Simulation summary

K$_{4}$PbF$_{6}$ (R$\bar{3}$c) / r2SCAN+rVV10 / ρ$_{calc}$: 3.85 g/cm³ / energy above the convex hull of competing phases: 61 meV atom⁻¹ / E$_{coh}$: 3.90 eV atom⁻¹
SrLaCuTiO$_{6}$ (Pmma) / r2SCAN+U (remark: the crystal is unstable) / decomposition energy per O$_{2}$ released: 1.14 eV per molecule
Sc$_{2}$MoC$_{2}$Cl (P6$_{3}$/mmc) / r2SCAN meta-GGA / average volume per atom: 13.5 A^3/atom
FeCoAlSi (F$\bar{4}$3m) / r2SCAN meta-GGA / shear modulus: 137 GPa / elastic modulus (E): 339 GPa